First-principles data

LiCo2SbSe4 [I-42m] was studied in PBEsol, where its N(E) within ~0.2 eV of E_F equals 0.833 states/eV per atom. Within r²SCAN, Ti₂Mo₂N₃ [I4/mmm] is found to have a N(E) within ~0.2 eV of E_F of 0.371 states/eV per atom. Within OFR2, Bi2GeN [P63/mmc] is found to have a N(E) within ~0.2 eV of E_F of 0.399 states/eV per atom. Fe₃Al [I4/mmm] (spin-paired calculation) was studied in r²SCAN, where its N(E) within ~0.2 eV of E_F equals 1.884 states/eV per atom. Within v2-sregTM, Hf₂S₃Te [P3m1] is found to have a N(E) within ~0.2 eV of E_F of 0.228 states/eV per atom. Within OFR2, TiCo₃Pt₅ [Imm2] is found to have a N(E) within ~0.2 eV of E_F of 0.821 states/eV per atom, a spin polarization near the Fermi level of -40.56 % and a largest single-site spin moment (m_max) of 1.839 Bohr magnetons. Pd₂Cu₂Ag₃ [Cm] (biaxial ε_∥ = +3%, (010) plane) was studied in r²SCAN, where its N(E) within ~0.2 eV of E_F equals 0.285 states/eV per atom, its E_strain equals 2.731 meV/atom and its ⟨σ_∥⟩ (tension positive) equals 0.750 GPa. Sc₄IrAg₂Zn [R3̄m] (under 4 GPa pressure) was studied in r2SCAN+SOC, where its N(E) within ~0.2 eV of E_F equals 0.623 states/eV per atom.